First-principles data

Calculations on tetragonal MgBeGe₂As₄ in I4̄ (same cell size and shape as MgBeSn₂As₄) with PET-OMAD-S (machine-learned potential) (remark: without LO-TO splitting) yield a highest optical phonon frequency at Γ of 413 cm⁻¹.